Relaxed structures from a DFT study of N on Ge's site at the perfect screw dislocation in Ge (Fd-3m)

They can include metastable forms and reference structures, such as a clean host or a free molecule. Learned potentials proposed many of the starting structures, and made any amorphous part.

The defect in the dipole's cell (Ge575N), relaxed in r2SCAN:
576
Lattice="21.2816 -19.7002 2.0054 20.7081 19.7002 -2.014 0 0 16.0607" pbc="T T T"
Ge 30.173 10.243 -0.984
Ge 27.837 9.473 -0.755
Ge 13.865 6.913 -0.662
Ge 13.867 9.375 -0.734
Ge 16.182 10.227 -0.598
Ge 23.177 10.283 -0.56
Ge 16.176 12.695 -0.58
Ge 25.491 13.589 -0.605
Ge 18.553 6.141 -0.485
Ge 25.523 6.192 -0.538
Ge 20.869 6.98 -0.469
Ge 20.858 9.442 -0.522
Ge 23.169 12.746 -0.518
Ge 18.5 13.51 -0.486
Ge 25.528 3.733 -0.382
Ge 18.475 15.968 -0.359
Ge 23.223 2.89 -0.293
Ge 18.589 3.681 -0.333
Ge 20.782 16.823 -0.332
Ge 20.726 19.28 -0.079
Ge 16.449 0.378 -0.028
Ge 40.813 0.403 -0.021
Ge 14.192 -0.477 0.051
Ge 5.841 0.471 0.076
Ge 30.069 0.61 0.289
Ge 25.754 -3.662 0.418
Ge 14.116 -2.943 0.376
Ge 5.714 2.921 0.363
Ge 33.625 2.861 0.412
Ge 35.987 3.609 0.35
Ge 28.069 -2.806 0.567
Ge 8.046 3.674 0.624
Ge 11.836 -3.882 0.669
Ge 8.044 6.154 0.728
Ge 11.825 -6.304 0.751
Ge 30.459 -6.961 0.869
Ge 31.319 7.012 0.944
Ge 10.357 9.426 1.007
Ge 31.338 9.456 0.998
Ge 9.471 -6.996 1.093
Ge 10.358 6.958 1.088
Ge 32.77 -6.144 1.214
Ge 12.693 10.206 1.228
Ge 32.765 -3.66 1.304
Ge 28.974 6.296 1.269
Ge 26.677 10.289 1.302
Ge 7.07 -2.778 1.436
Ge 12.757 2.801 1.406
Ge 28.914 3.879 1.396
Ge 15.05 6.113 1.397
Ge 17.358 9.414 1.431
Ge 24.35 9.472 1.435
Ge 26.675 12.757 1.354
Ge 15.009 13.496 1.423
Ge 17.369 6.95 1.492
Ge 24.358 7.01 1.478
Ge 19.68 10.242 1.483
Ge 19.67 12.7 1.517
Ge 21.985 13.544 1.512
Ge 4.754 -3.642 1.556
Ge 35.096 -2.904 1.552
Ge 15.076 3.648 1.555
Ge 22.042 6.168 1.55
Ge 21.955 16.003 1.646
Ge 10.759 -0.57 1.675
Ge 19.76 2.858 1.715
Ge 26.666 2.927 1.651
Ge 22.065 3.706 1.701
Ge 34.973 -0.453 1.824
Ge 26.635 0.459 1.941
Ge 17.542 -0.456 2.042
Ge 24.379 -0.399 2.012
Ge 2.297 0.438 1.97
Ge 12.975 0.37 1.965
Ge 19.843 0.4 1.993
Ge 37.299 0.377 1.956
Ge 6.98 -0.341 2.106
Ge 19.979 -16.842 2.217
Ge 22.302 -15.99 2.262
Ge 22.237 -3.702 2.309
Ge 17.596 -2.917 2.282
Ge 37.223 2.826 2.293
Ge 22.306 -13.532 2.42
Ge 19.951 -7.008 2.44
Ge 15.289 -3.763 2.384
Ge 24.542 -2.846 2.357
Ge 4.531 3.739 2.369
Ge 17.634 -12.778 2.464
Ge 24.623 -12.69 2.502
Ge 17.638 -10.316 2.524
Ge 24.626 -10.227 2.541
Ge 19.955 -9.47 2.481
Ge 15.299 -6.224 2.523
Ge 22.265 -6.161 2.452
Ge 15.316 -13.624 2.551
Ge 26.952 -6.921 2.621
Ge 10.628 -2.897 2.616
Ge 32.53 3.641 2.645
Ge 12.975 -9.513 2.738
Ge 26.944 -9.38 2.683
Ge 12.987 -7.06 2.743
Ge 29.309 -3.647 2.696
Ge 29.29 -6.12 2.814
Ge 9.203 3.01 2.757
Ge 32.526 6.108 2.838
Ge 30.097 0.602 2.934
Ge 9.107 0.599 3.042
Ge 30.165 10.283 3.056
Ge 33.976 -7.039 3.219
Ge 8.301 -6.134 3.173
Ge 11.547 6.119 3.168
Ge 8.317 -3.659 3.285
Ge 31.621 -2.88 3.346
Ge 30.187 3.009 3.265
Ge 11.554 3.647 3.315
Ge 27.832 7.034 3.33
Ge 13.861 9.407 3.29
Ge 27.835 9.492 3.302
Ge 13.87 6.939 3.362
Ge 16.187 10.22 3.424
Ge 16.18 12.68 3.445
Ge 25.486 13.575 3.401
Ge 36.28 -3.746 3.548
Ge 18.547 6.137 3.529
Ge 25.516 6.206 3.493
Ge 20.866 6.974 3.547
Ge 20.855 9.435 3.493
Ge 23.174 10.275 3.458
Ge 23.166 12.737 3.497
Ge 18.498 13.512 3.529
Ge 3.55 -2.839 3.621
Ge 16.268 2.821 3.626
Ge 25.519 3.747 3.648
Ge 38.591 -2.911 3.667
Ge 23.225 2.894 3.742
Ge 18.582 3.673 3.685
Ge 18.48 15.971 3.654
Ge 20.784 16.824 3.686
Ge 38.545 -0.453 3.899
Ge 27.977 -0.337 3.888
Ge 3.388 -0.393 3.968
Ge 21.008 -0.422 4.034
Ge 16.312 0.371 3.996
Ge 23.29 0.437 4.009
Ge 33.967 0.379 3.973
Ge 40.844 0.4 3.961
Ge 20.711 19.278 3.958
Ge 13.993 -0.491 4.101
Ge 5.645 0.456 4.056
Ge 23.502 -16.807 4.244
Ge 18.834 -16.033 4.279
Ge 18.765 -3.735 4.307
Ge 21.071 -2.88 4.286
Ge 31.754 -0.559 4.298
Ge 18.822 -13.573 4.446
Ge 21.139 -12.726 4.441
Ge 18.788 -6.195 4.442
Ge 25.747 -3.64 4.429
Ge 14.115 -2.943 4.39
Ge 5.709 2.922 4.374
Ge 36.059 3.636 4.383
Ge 25.802 -13.503 4.512
Ge 21.135 -10.264 4.49
Ge 16.472 -9.5 4.55
Ge 23.454 -9.419 4.534
Ge 16.474 -7.038 4.519
Ge 23.452 -6.955 4.485
Ge 28.062 -2.775 4.549
Ge 14.151 -12.801 4.617
Ge 25.771 -6.108 4.584
Ge 11.782 -3.694 4.646
Ge 33.739 2.801 4.553
Ge 28.124 -12.684 4.69
Ge 14.158 -10.345 4.694
Ge 28.125 -10.226 4.707
Ge 7.988 3.862 4.675
Ge 11.782 -6.175 4.754
Ge 7.997 6.283 4.759
Ge 30.464 -6.98 4.889
Ge 31.36 6.943 4.926
Ge 30.454 -9.441 4.962
Ge 10.361 9.436 5.024
Ge 31.355 9.409 4.986
Ge 9.462 -6.957 5.134
Ge 10.352 6.974 5.098
Ge 32.82 -6.289 5.217
Ge 32.834 -3.87 5.287
Ge 29.042 6.15 5.276
Ge 12.691 10.218 5.276
Ge 26.66 10.316 5.329
Ge 7.079 -2.824 5.423
Ge 29.055 3.671 5.404
Ge 15.047 6.096 5.411
Ge 26.656 12.772 5.381
Ge 12.763 2.761 5.453
Ge 17.367 6.941 5.512
Ge 24.353 7.009 5.508
Ge 17.359 9.407 5.451
Ge 24.345 9.471 5.458
Ge 19.68 10.242 5.498
Ge 19.673 12.704 5.531
Ge 15.017 13.488 5.451
Ge 21.99 13.549 5.526
Ge 4.758 -3.663 5.56
Ge 35.119 -2.942 5.563
Ge 26.723 2.925 5.645
Ge 15.079 3.626 5.575
Ge 22.038 6.172 5.572
Ge 9.074 0.55 5.685
Ge 19.762 2.862 5.736
Ge 22.073 3.712 5.731
Ge 21.964 16.011 5.661
Ge 35.202 -0.485 5.866
Ge 26.842 0.474 5.918
Ge 17.54 -0.457 6.009
Ge 6.86 -0.392 5.974
Ge 24.522 -0.386 6.02
Ge 2.299 0.435 6.036
Ge 19.823 0.403 5.984
Ge 37.459 0.367 5.965
Ge 12.855 0.323 6.13
Ge 20.044 -16.845 6.241
Ge 22.348 -15.995 6.281
Ge 22.252 -3.687 6.329
Ge 17.588 -2.914 6.29
Ge 37.297 2.813 6.296
Ge 22.324 -13.535 6.434
Ge 15.283 -3.765 6.405
Ge 24.565 -2.834 6.383
Ge 4.543 3.742 6.386
Ge 17.651 -12.764 6.484
Ge 24.638 -12.691 6.518
Ge 17.648 -10.302 6.542
Ge 19.966 -9.458 6.5
Ge 19.961 -6.996 6.46
Ge 15.3 -6.225 6.532
Ge 22.277 -6.149 6.471
Ge 15.333 -13.604 6.584
Ge 24.632 -10.231 6.556
Ge 26.952 -6.946 6.629
Ge 9.197 2.877 6.625
Ge 12.977 -9.509 6.725
Ge 26.956 -9.412 6.692
Ge 12.979 -7.047 6.71
Ge 29.276 -3.654 6.681
Ge 32.523 3.621 6.716
Ge 29.275 -6.125 6.822
Ge 10.627 -3.026 6.779
Ge 31.735 -0.603 6.941
Ge 32.531 6.091 6.867
Ge 10.725 -0.615 7.062
Ge 30.193 10.207 7.074
Ge 8.281 -6.135 7.215
Ge 31.632 -3.014 7.213
Ge 11.525 6.113 7.176
Ge 33.976 -7.024 7.29
Ge 8.277 -3.662 7.344
Ge 11.509 3.638 7.297
Ge 27.857 7.015 7.295
Ge 13.867 9.37 7.302
Ge 27.846 9.468 7.284
Ge 30.224 2.89 7.434
Ge 13.863 6.91 7.371
Ge 16.184 10.215 7.443
Ge 25.486 13.592 7.432
Ge 18.552 6.143 7.548
Ge 25.541 6.189 7.502
Ge 20.855 9.445 7.512
Ge 23.173 10.286 7.475
Ge 16.183 12.678 7.47
Ge 23.165 12.749 7.517
Ge 18.501 13.508 7.548
Ge 36.291 -3.758 7.567
Ge 3.569 -2.841 7.63
Ge 20.867 6.983 7.567
Ge 38.599 -2.923 7.686
Ge 16.279 2.827 7.651
Ge 18.584 3.682 7.703
Ge 25.599 3.732 7.679
Ge 18.48 15.966 7.676
Ge 20.785 16.821 7.702
Ge 33.894 0.307 7.818
Ge 23.272 2.895 7.755
Ge 38.564 -0.475 7.951
Ge 3.525 -0.391 7.994
Ge 20.991 -0.418 8.023
Ge 27.87 -0.377 8.049
Ge 16.447 0.378 8.004
Ge 23.296 0.435 7.978
Ge 40.835 0.398 7.997
Ge 20.725 19.277 7.954
Ge 14.19 -0.478 8.083
Ge 5.842 0.472 8.107
Ge 23.521 -16.805 8.277
Ge 18.885 -16.026 8.287
Ge 18.76 -3.727 8.319
Ge 21.067 -2.875 8.298
Ge 30.09 0.56 8.343
Ge 25.763 -3.654 8.448
Ge 14.115 -2.945 8.408
Ge 5.712 2.922 8.395
Ge 36.106 3.599 8.36
Ge 18.842 -13.568 8.46
Ge 25.807 -13.499 8.539
Ge 21.153 -12.722 8.451
Ge 21.144 -10.262 8.505
Ge 23.461 -9.417 8.549
Ge 16.466 -7.037 8.537
Ge 23.457 -6.956 8.502
Ge 18.781 -6.19 8.457
Ge 33.81 2.716 8.519
Ge 14.151 -12.792 8.642
Ge 16.471 -9.499 8.568
Ge 25.777 -6.117 8.597
Ge 28.083 -2.802 8.594
Ge 14.146 -10.322 8.71
Ge 11.834 -3.883 8.701
Ge 8.044 3.675 8.655
Ge 28.119 -12.66 8.759
Ge 28.125 -10.205 8.754
Ge 11.827 -6.305 8.783
Ge 8.043 6.155 8.759
Ge 30.463 -6.958 8.901
Ge 30.461 -9.428 8.981
Ge 31.404 6.864 9.008
Ge 10.357 9.429 9.039
Ge 31.384 9.358 9.034
Ge 9.48 -7.018 9.139
Ge 10.357 6.959 9.12
Ge 32.779 -6.158 9.249
Ge 32.788 -3.677 9.341
Ge 29.023 6.263 9.295
Ge 12.693 10.205 9.264
Ge 26.681 10.283 9.336
Ge 12.75 2.8 9.436
Ge 15.047 6.111 9.429
Ge 26.676 12.753 9.384
Ge 7.065 -2.773 9.472
Ge 29.136 3.853 9.461
Ge 17.367 6.947 9.527
Ge 24.364 7.008 9.511
Ge 17.357 9.409 9.47
Ge 24.351 9.47 9.464
Ge 19.676 10.245 9.516
Ge 15.007 13.5 9.465
Ge 21.981 13.546 9.546
Ge 4.75 -3.639 9.591
Ge 35.124 -2.937 9.577
Ge 15.068 3.647 9.586
Ge 22.046 6.168 9.581
Ge 19.667 12.704 9.553
Ge 10.755 -0.571 9.706
Ge 19.766 2.858 9.742
Ge 26.808 2.923 9.698
Ge 22.076 3.706 9.729
Ge 21.951 16.005 9.683
Ge 35.019 -0.493 9.85
Ge 37.34 0.347 9.943
Ge 24.396 -0.391 10.045
Ge 2.296 0.439 10.003
Ge 12.971 0.37 9.996
Ge 19.844 0.401 10.024
Ge 26.661 0.456 9.979
Ge 17.542 -0.456 10.073
Ge 6.976 -0.338 10.142
Ge 20.06 -16.846 10.26
Ge 22.357 -15.984 10.301
Ge 22.244 -3.696 10.34
Ge 17.595 -2.916 10.314
Ge 37.311 2.786 10.289
Ge 15.287 -3.764 10.417
Ge 24.552 -2.84 10.388
Ge 4.54 3.743 10.409
Ge 22.317 -13.525 10.456
Ge 17.655 -12.777 10.494
Ge 24.633 -12.679 10.536
Ge 19.963 -9.466 10.513
Ge 19.956 -7.004 10.472
Ge 22.271 -6.156 10.483
Ge 15.343 -13.632 10.588
Ge 17.647 -10.314 10.556
Ge 24.637 -10.215 10.574
Ge 15.3 -6.225 10.558
Ge 10.626 -2.897 10.646
Ge 26.957 -9.363 10.715
Ge 26.971 -6.898 10.653
Ge 29.353 -3.594 10.727
Ge 12.987 -9.515 10.773
Ge 12.986 -7.061 10.777
Ge 29.313 -6.083 10.844
Ge 9.199 3.01 10.79
Ge 32.861 3.404 10.847
Ge 30.094 0.611 10.991
Ge 32.622 5.962 10.955
Ge 9.105 0.6 11.075
Ge 30.181 10.247 11.069
Ge 8.302 -6.138 11.204
Ge 11.546 6.12 11.199
Ge 33.977 -7.039 11.258
Ge 8.316 -3.661 11.315
Ge 11.55 3.647 11.346
Ge 13.86 9.407 11.324
Ge 27.847 9.469 11.323
Ge 31.688 -2.79 11.366
Ge 30.372 2.983 11.42
Ge 13.869 6.939 11.394
Ge 27.859 7.008 11.357
Ge 25.485 13.576 11.429
Ge 25.532 6.197 11.517
Ge 20.854 9.436 11.522
Ge 16.184 10.225 11.46
Ge 23.173 10.275 11.485
Ge 16.174 12.687 11.484
Ge 23.166 12.737 11.526
Ge 36.276 -3.737 11.596
Ge 18.545 6.133 11.558
Ge 20.863 6.974 11.573
Ge 18.493 13.519 11.565
Ge 38.591 -2.912 11.702
Ge 3.546 -2.836 11.656
Ge 16.264 2.819 11.652
Ge 18.577 3.671 11.708
Ge 25.56 3.738 11.659
Ge 18.47 15.979 11.696
Ge 20.776 16.826 11.723
Ge 23.25 2.892 11.756
Ge 38.539 -0.456 11.93
Ge 27.981 -0.343 11.936
Ge 34.102 0.627 11.917
N 34.217 2.543 11.894
Ge 3.382 -0.391 12.004
Ge 16.309 0.369 12.025
Ge 23.295 0.436 12.038
Ge 40.837 0.397 11.994
Ge 20.694 19.28 11.998
Ge 13.99 -0.493 12.131
Ge 21.011 -0.422 12.062
Ge 5.639 0.461 12.09
Ge 35.885 3.427 12.244
Ge 23.517 -16.807 12.293
Ge 18.89 -16.039 12.3
Ge 18.766 -3.737 12.338
Ge 21.072 -2.881 12.316
Ge 31.865 -0.413 12.301
Ge 14.112 -2.944 12.421
Ge 5.709 2.925 12.414
Ge 18.82 -13.585 12.484
Ge 25.806 -13.499 12.546
Ge 21.137 -12.728 12.477
Ge 21.135 -10.267 12.524
Ge 23.453 -6.956 12.516
Ge 18.787 -6.199 12.473
Ge 25.754 -3.639 12.459
Ge 14.168 -12.798 12.644
Ge 16.476 -9.506 12.582
Ge 23.454 -9.419 12.567
Ge 16.476 -7.043 12.553
Ge 25.774 -6.106 12.615
Ge 28.073 -2.776 12.585
Ge 28.127 -12.678 12.722
Ge 14.164 -10.344 12.73
Ge 28.13 -10.219 12.738
Ge 11.779 -3.697 12.676
Ge 7.989 3.864 12.711
Ge 11.782 -6.178 12.784
Ge 7.999 6.285 12.79
Ge 30.468 -6.963 12.919
Ge 30.458 -9.429 12.992
Ge 31.386 6.921 12.99
Ge 31.353 9.391 13.009
Ge 9.468 -6.983 13.148
Ge 10.354 6.978 13.127
Ge 10.362 9.442 13.053
Ge 32.817 -6.259 13.243
Ge 32.824 -3.83 13.313
Ge 29.055 6.125 13.309
Ge 12.689 10.231 13.303
Ge 26.662 10.31 13.345
Ge 7.078 -2.819 13.449
Ge 15.048 6.095 13.441
Ge 26.659 12.766 13.402
Ge 12.764 2.761 13.482
Ge 29.054 3.645 13.484
Ge 17.368 6.94 13.541
Ge 24.351 7.007 13.523
Ge 17.36 9.405 13.48
Ge 24.346 9.468 13.479
Ge 19.681 10.242 13.527
Ge 14.998 13.535 13.468
Ge 4.758 -3.663 13.589
Ge 35.079 -2.839 13.562
Ge 15.08 3.625 13.604
Ge 22.035 6.17 13.593
Ge 19.673 12.704 13.561
Ge 21.991 13.549 13.556
Ge 9.074 0.552 13.717
Ge 26.711 2.921 13.68
Ge 22.065 3.71 13.736
Ge 21.964 16.011 13.691
Ge 19.757 2.859 13.752
Ge 35.172 -0.343 13.901
Ge 17.538 -0.459 14.037
Ge 6.859 -0.388 14.003
Ge 19.821 0.401 14.01
Ge 37.465 0.367 14.015
Ge 26.834 0.473 13.96
Ge 24.516 -0.393 14.051
Ge 2.286 0.436 14.072
Ge 12.854 0.324 14.161
Ge 20.033 -16.85 14.29
Ge 22.34 -15.998 14.325
Ge 17.587 -2.917 14.318
Ge 37.135 2.794 14.298
Ge 15.283 -3.768 14.434
Ge 22.246 -3.7 14.358
Ge 24.56 -2.843 14.412
Ge 4.534 3.741 14.423
Ge 22.32 -13.538 14.469
Ge 17.577 -12.855 14.518
Ge 19.935 -9.495 14.531
Ge 19.945 -7.023 14.491
Ge 22.264 -6.166 14.5
Ge 32.357 3.639 14.547
Ge 15.224 -13.741 14.609
Ge 24.636 -12.692 14.55
Ge 17.609 -10.365 14.573
Ge 24.63 -10.231 14.588
Ge 15.298 -6.229 14.563
Ge 26.956 -9.411 14.723
Ge 12.977 -7.05 14.74
Ge 26.952 -6.943 14.661
Ge 29.276 -3.645 14.717
Ge 9.202 2.878 14.656
Ge 12.971 -9.513 14.756
Ge 10.629 -3.025 14.808
Ge 29.275 -6.117 14.854
Ge 31.734 -0.545 14.945
Ge 32.451 6.068 14.989
Ge 10.725 -0.614 15.093
Ge 8.281 -6.134 15.225
Ge 31.62 -2.964 15.232
Ge 11.528 6.115 15.205
Ge 33.967 -7.006 15.315
Ge 11.513 3.64 15.328
Ge 27.838 7.02 15.307
Ge 8.278 -3.663 15.361
Ge 36.251 -3.691 15.578
Ge 30.192 2.981 15.571
Ge 38.577 -2.906 15.726
Ge 3.57 -2.841 15.659
Ge 16.284 2.826 15.678
Ge 33.84 0.418 15.876
Ge 38.538 -0.459 16.018
Ge 3.524 -0.392 16.023
Ge 23.283 0.43 16.004
Ge 20.982 -0.425 16.05
Ge 27.868 -0.373 16.088
Ge 23.507 -16.806 16.319
Ge 18.769 -16.037 16.29
Ge 18.756 -3.735 16.347
Ge 21.062 -2.883 16.326
Ge 18.813 -13.584 16.491
Ge 21.131 -12.735 16.479
Ge 21.13 -10.274 16.533
Ge 23.448 -6.966 16.531
Ge 18.774 -6.2 16.486
Ge 25.805 -13.5 16.57
Ge 16.452 -9.518 16.595
Ge 23.449 -9.427 16.577
Ge 16.46 -7.051 16.564
Ge 25.768 -6.125 16.626
Ge 14.071 -12.829 16.679
Ge 14.13 -10.351 16.735
Ge 28.119 -12.661 16.789
Ge 28.123 -10.207 16.784
Ge 30.46 -9.429 17.01
